Simulation summary

DFT (PBEsol) gives orthorhombic ordered Sn0.25Ge0.75O2 (space group Cmmm, no. 65) (+2.4% axial strain in the [010] direction) a mean electron effective mass of 0.20 m_e.

DFT (r2SCAN) predicts that orthorhombic Cu4Ag2GaSn (space group Amm2, no. 38) (-2% (010) biaxial strain) has a density of states within about 0.2 eV of the Fermi level of 0.258 states/eV per atom, an energy relative to the unstrained cell of 2.585 meV/atom and a mean in-plane stress, positive in tension of -1.571 GPa.